Simulation summary

Calculations on rhombohedral V3Mo3Ge2 in R32 with MACE-MPA-0 (machine-learned potential) yield an incompressibility of 191 GPa.

With PBEsol, we obtain for cubic Ni2AuSn in Fm-3m an incompressibility of 173 GPa.

With PET-OMat-S (machine-learned potential), we obtain for tetragonal AgZr6Al in P4/mmm an incompressibility of 90 GPa.

Calculations on trigonal Nb2W2CN3 in P3m1 with PET-MAD-S 1.6 (machine-learned potential) yield an incompressibility of 271 GPa.

With MACE-MPA-0 (machine-learned potential), we obtain for Ag4Cu4Bi3Sb in P-43m an incompressibility of 61 GPa.

With Stillinger-Weber (force field), we obtain for rhombohedral Hg4STe3 in R3m an incompressibility of 47 GPa.

With MACE-MPA-0 (machine-learned potential), we obtain for hexagonal Y3ZnGa3Ge2 in P-62m an incompressibility of 71 GPa.

Calculations on orthorhombic Hf4PtZn in Cmmm with MACE-MPA-0 (machine-learned potential) yield an incompressibility of 135 GPa.